Task: estimate the r²SCAN+rVV10 result for a 3-layer stack of α-In2Se3-type In2S3 (fourfold side down) in AbBcA BaAcB AbBcA stacking (stacking sequence read from the bottom up, capital letters denote anions) (remark: not checked against measurements; rough, as the gap is nearly or fully closed).
Answer: E_b per interface 16.96 meV Å⁻², potential step (top vacuum minus bottom vacuum) -3475.4 mV and out-of-plane 2D polarisation (positive upwards) -30.772 pC/m

Q: What does rev-vdW-DF2 give for a bilayer of α-In2Se3-type Al2Te3 (fourfold side down) on α-In2Se3-type Al2Te3 (fourfold side up) sliding from AcBbA BaAcB to AcBbA CbBaC stacking (stacking sequence read from the bottom up, capital letters denote anions) (remark: not checked against measurements; sensitive to the choice of valence shells)?
A: The interlayer binding energy (in AcBbA CbBaC stacking) is 16.36 meV/Å² and the peak interlayer shear stress (out of AcBbA CbBaC stacking) is 324 MPa.

Q: What does r²SCAN+rVV10 give for monolayer PtS2 on a polar monolayer of α-In2Se3-type Ga2Te3 (2×2 on √3×√3 cells, rotated by 30°, the polar layer strained to fit, the polar layer's dipole away from PtS2, which lies on its sixfold side) (remark: not checked against measurements)?
A: The interlayer BE is 14.60 meV Å⁻², the perpendicular distance between facing atomic planes of neighbouring layers is 3.470 Å, the vacuum-to-vacuum electrostatic potential step (top minus bottom) is -1.046 V and the electron transfer to PtS₂ from the polar layer is 5.04 ×10¹² cm⁻².

Task: estimate the rev-vdW-DF2 result for a bilayer of ZrSSe (S-Zr-Se from the bottom) on ZrSSe (Se-Zr-S from the bottom) sliding from AcB CaB to AcB AbC stacking (stacking sequence read from the bottom up, capital letters denote anions) (remark: not checked against measurements; sensitive to the choice of valence shells).
Answer: interlayer BE 17.75 meV Å⁻², sliding energy barrier 11.95 meV per unit cell, area-normalised energy barrier to interlayer sliding 1.001 meV Å⁻² and peak interlayer shear stress τ_max 234 MPa

Task: estimate the LDA result for a bilayer of SnSSe (Se-Sn-S from the bottom) on HfSe2 sliding from AbC AcB to AbC BaC stacking (sites lettered from the bottom, anions in capitals, strained to a common lattice) (remark: not checked against measurements; the LDA lacks long-range dispersion).
Answer: binding energy between the layers in the AbC AcB stacking 12.89 meV Å⁻²

Task: estimate the rev-vdW-DF2 result for 5-layer MoS₂ in the AbA/BcB/AbA/BaB/CbC stacking order (stacking sequence read from the bottom up, capital letters denote anions) (remark: not checked against measurements; this method probably binds layers somewhat too strongly).
Answer: E_b per interface 22.69 meV Å⁻²

Task: estimate the optB86b-vdW result for a parallel bilayer of GaSe-type AlS on HfS2 sliding from AbC AbbA to AbC BccB stacking (sites lettered from the bottom, anions in capitals, strained to a common lattice) (remark: not checked against measurements; this method probably binds layers somewhat too strongly).
Answer: interlayer binding energy (in AbC AbbA stacking) 21.09 meV/Å², ΔE_slide out of AbC AbbA stacking 20.18 meV per unit cell, area-normalized sliding barrier for sliding away from AbC AbbA stacking 1.812 meV Å⁻² and ΔE_slide out of AbC BccB stacking 6.45 meV per unit cell

Task: estimate the rev-vdW-DF2 result for parallel bilayer GaSe sliding from the AbbA BccB to the AbbA CaaC configuration (biaxially strained by -4%, stacking written from the bottom layer up, anion sites capitalized) (remark: not checked against measurements; sensitive to the choice of valence shells).
Answer: interlayer BE 16.06 meV Å⁻², sliding energy barrier 11.50 meV per unit cell, area-normalised energy barrier to interlayer sliding 1.007 meV Å⁻² and peak interlayer shear stress τ_max 242 MPa